Simulation summary

* Li3Ba2NbN4 (C2/c, No. 15): r2SCAN meta-GGA electron effective mass m* along a direction tilted 8° from the reciprocal axis a* 1.1 mₑ, electron effective mass along b 2.2 mₑ, m_e* at 8° from c 2.6 mₑ
* Li2MnZrS4 (P2/m, No. 10): r2SCAN meta-GGA electron effective mass along b 0.28 mₑ, electron effective mass along [101] 0.63 mₑ, electron effective mass along [10−1] 7.7 mₑ
* Rb4Ac3BiS8 (R-3m, No. 166): r2SCAN+rVV10 ab-plane effective electron mass 0.55 mₑ, electron m* (∥ c) 0.89 mₑ
* C15H10N2S (P-1, No. 2): r2SCAN+rVV10 m_e* at 3° from c 1.6 mₑ, electron effective mass m* along a direction tilted 4° from the reciprocal axis a* 3.0 mₑ, effective electron mass at 2° to the b* axis 16 mₑ